DFT results

NiAl in Pm-3m, #221, [210] tensile deformation with full transverse and shear relaxation / DFT-r2SCAN (remark: past the first instability in r2SCAN) / shortest Ni-Ni distance (among the unstrained crystal's neighbours, at the highest stress) 2.57 Å / longest Ni-Ni distance (among the unstrained crystal's neighbours, at the highest stress) 4.01 Å / shortest Al-Al distance (among the unstrained crystal's neighbours, at the highest stress) 2.57 Å / longest Al-Al distance (among the unstrained crystal's neighbours, at the highest stress) 4.01 Å / shortest Ni-Al distance (among the unstrained crystal's neighbours, at the highest stress) 2.51 Å / longest Ni-Al distance (among the unstrained crystal's neighbours, at the highest stress) 2.92 Å